First-principles data

Crystal	Symmetry	Case	Functional	Remark	net μ_spin per cell [μB]	Maximum atom-resolved spin moment [μB]
MnO	R-3m, #166	neutral V_Mn defect, calculated in a cell of 28 atoms	AM05	-	3	3.957
AlInN₂	I-42d, #122	Pb_In defect, on 1 of 8 sublattice sites	r²SCAN+rVV10	doubtful	0.375	0.062
Sn₃GeO₈	Pmmm, #47	Bi_Sn defect (site 3 of 3), on 1 of 6 sublattice sites	DFT (PBEsol)	doubtful: the moment doesn't fit the electron count, so bands are partly filled on this k-mesh	0.555	0.065
anatase TiO₂	-	N_O defect, +2.4% equibiaxial strain parallel to (001), N doping level 25%	PW91	-	1	0.507